Compound; System; Functional; Remark; Band velocity relative to the undoped band's (corrected for the array's band folding, at the Fermi surface); Spectral weight kept by the unfolded band (at the Fermi surface) [%]; Share of the band on As (at the Fermi surface) [%]; Share of the band on the replaced atom before doping (at the Fermi surface) [%]
As-doped 3C-SiC (F-43m) with 3.7% of the Si sites substituted (1.8×10²¹ cm⁻³); periodic dopants in the neutral charge state, lattice vectors of the r2SCAN-relaxed undoped host, spin-orbit effects omitted; r2SCAN; not checked against measurements; 0.99; 99; 4.9; 2.6
crystalline silicon (Fd-3m) with 9.2×10²⁰ cm⁻³ of arsenic impurities occupying 1.85% of the lattice sites; periodic dopants in the neutral charge state, lattice vectors of the r2SCAN-relaxed undoped host, spin-orbit effects omitted; TASK on r2SCAN geometries; not checked against measurements; 0.97; 94; 5.0; 1.9